First-principles data

OH-terminated α-cristobalite SiO2(101) bearing 4.9 single Si–OH groups per square nanometer, C atom (in a molecule with no bond to the surface; bonded to O and 2 C; one of 2 alike) of intact adsorbed 2,2,6,6-tetramethyl-3,5-heptanedione (enol), coverage 0.61 per nm² | HSE06 ΔSCF on r2SCAN+rVV10 geometries (remark: its lab check passed, but had no case like this) | C 1s binding energy (referenced to the vacuum level of the adsorbate-free surface, calibrated to one measured line) 292.87 eV
Ru/Cu(100) (single Ru adatom, 0.25 ML O) | r2SCAN+rVV10 (remark: this method missed its lab check on metal adatoms; the adatom is metastable, as it's lower once it enters or rearranges the surface; functionals disagree on its spin; the added element's arrangement is assumed) | atomic adsorption energy with respect to the isolated atom (negative means binding) -4.152 eV
TiN (Fm-3m), open step along [11-2] on the N-ended (111) surface, unreconstructed, one layer high, from the vicinal (375) surface with terraces 7.4 Å wide, second lowest-energy edge termination in PBEsol at midway chemical potentials, whose least coordinated atom is N with 2 neighbours, stoichiometric | r2SCAN+rVV10 on rescaled PBEsol geometries (remark: this method missed its lab check; a single point with large forces left, so relaxing it would change the energy; may include a rearrangement that the flat terrace's cell can't make; the unreconstructed terrace may be unstable against steps) | energy to form one repeat length of step edge 1074 meV | step line energy 207.1 meV/Å
amorphous InGaZnO4 (cooled at 270 K/ps), O atom (bonded to 1 In, 1 Ga and 1 Zn; 3.99 Å from the defect) at an O vacancy holding one H (charge -1; as H on metal; the missing O was bonded to 2 In and 1 Ga; nearest metals Ga at 1.6 Å, In at 2.1 Å, In at 2.7 Å, Ga at 3.5 Å and Ga at 3.6 Å) | LAK on r2SCAN geometries (remark: such values missed their lab check; a learned potential made the glass; it may ionize in a larger cell; metals trap two of the electrons, and in HSE06 such forms are almost never as stable as charge +1) | oxygen-17 quadrupolar coupling C_Q 4.32 MHz
Cu on 1L 1T-SnS2 (one adsorbed atom) | r2SCAN+rVV10 (remark: this method missed its lab check on barriers; may depend on the cell and k-mesh) | adatom migration barrier for hopping in the most favourable direction 0.660 eV
cobalt at the coincidence interface joining Ru(0001) to β-Si3N4(0001), one solute atom per 1.58 nm², matched at 25:3 surface cells, rotated by 30°, Si3N4 strained by 2.6% and 2.6% | DFT (PBEsol) (remark: not checked against measurements; an idealized interface, with no sites tried inside the Si3N4) | segregation energy at the preferred site with respect to the substitutional position in bulk Ru (negative = exothermic) -0.81 eV
Cl-covered Si(001)-2×1, reaction GeH4(g) + Cl* → GeH3* + HCl(g) (exchange with a surface group; the two bonds swap partners) at a surface Si atom, 2.36 nm² cell | r2SCAN+rVV10 (remark: not checked against measurements) | activation barrier relative to the adsorbed state 1.84 eV | apparent activation energy (TS relative to the separated reactants) 1.71 eV | reverse barrier height with respect to the products in their adsorbed state 1.11 eV
scission of surface-bound C2H5 into surface-bound CH3 and CH2 on W(110) | rev-vdW-DF2 (remark: this method missed its lab check) | transition-state energy relative to the adsorbed reactant 1.15 eV
yttrium-doped HfO2 in the polar Pca2_1 phase, Y on 6.25% of cation sites with compensating V_O on 1.56% of O sites, (001) film at +1% biaxial strain, one quasi-random Hf30Y2O63 cell, single domain, axis 1 the long one and 3 along the polarization as counted from fluorite | DFT-LDA (remark: not checked against measurements) | stiffness coefficient C11 369 GPa | stiffness coefficient C22 390 GPa | stiffness coefficient C33 373 GPa | stiffness coefficient C23 128 GPa | stiffness coefficient C13 119 GPa | stiffness coefficient C12 141 GPa
O dangling bond on a single Si near the SiO2/Si(001) interface (model 2), 3.4 Å into the amorphous SiO2 from interface 2, total charge 0, reaction: O-H + H′2 → O-H′ + HH′ | r2SCAN+rVV10 + transition-state theory with a kT/h prefactor (remark: one path at one site in one model; the same calculation in HSE06 missed its lab check) | lg(k_f/s⁻¹), ZPE-corrected, at 125 °C -18.0 | lg(k_f/s⁻¹), ZPE-corrected, at 400 °C -5.2 | log10 of the reverse-reaction rate per second with zero-point vibrational energy correction, 125 °C -18.5 | log10 of the reverse-reaction rate per second with zero-point vibrational energy correction, 400 °C -5.4
gas-phase reaction InCl2(NHtBu) → InCl2(NH2) + Me2C=CH2 | ωB97M-V//PBE0-D3(BJ) (remark: not checked against measurements) | ΔrH(298 K) 65.4 kJ mol⁻¹ | G(products) − G(reactants) at 298 K and 1 bar 11 kJ mol⁻¹ | G(products) − G(reactants) at 500 K and 1 bar -29 kJ mol⁻¹ | G(products) − G(reactants) at 700 K and 1 bar -68 kJ mol⁻¹
corundum (alumina), pair made of an interstitial H atom and an interstitial H atom, charge +2, atom: O with 1 H at 0.99 Å and 3 Al at 1.90 to 2.03 Å, 1.0 Å from the defect | r2SCAN ΔSCF (remark: such values missed their lab check) | O 1s core-level shift (CLS) referenced to the ideal bulk crystal 2.48 eV | initial-state contribution to the O 1s core-level shift relative to the perfect crystal 2.18 eV | final-state relaxation contribution to the O 1s BE shift from the perfect-lattice value 0.30 eV
coincidence interface of Si-terminated CoSi2(111) with N-terminated wurtzite AlN(000-1), matched at 9:13 surface cells, rotated by 13.9°, AlN strained by 0.7% and 0.7% | r2SCAN meta-GGA (remark: not checked against measurements; an idealized interface; its electronic or magnetic state is unsure) | work of cleaving inside the CoSi2, leaving its interfacial layer attached 2.78 J/m²
the gas-phase dissociation MoO2(NEt2)⁻ → MoO(NEt2) + O⁻ | ωB97M-V//ωB97X-D3(BJ) (remark: not checked against measurements) | D(0 K) 6.65 eV
(111)/(110) interphase boundary between fcc copper and Os2Al3-structure Ru2Al3, listed from the bottom up, matched at 12:2 surface cells, strained by up to 2.6%, each crystal's close-packed rows turned from the last one's by 11° | LAK + Landauer transport (remark: the same calculation in r2SCAN missed its lab check on sharp joins of pure metals; an idealized interface) | ASR (area-specific resistance) 1.74 fΩ m² | mean electron reflection probability for incidence from the lower Cu 71.9 % | averaged electron reflection probability from the overlying Ru2Al3 side 37.3 % | G/A (Landauer) 0.3138 ×10¹⁵ S/m²
amorphous Si3N4 with 4.3 NH2 and 4.3 NH per nm², reaction N-H* + MoO2Cl2 → N-MoO2Cl* + HCl at a full inhibitor layer of CF3C2H4SH (bound by CF3C2H4SH + NH2* → C3H4SF3* + NH3; 3.4 per nm²), less one molecule per cell,, 1.16 nm² cell | r2SCAN+rVV10 (remark: one patch of a glass that a learned potential made; the reference layer relaxed to a lower form; the slab has a lower form) | q_Bader of the reacting H atom at the transition state 0.43 e | q_Bader of the reacting Mo atom at the transition state 2.54 e | q_Bader of the reacting Cl atom at the transition state -0.61 e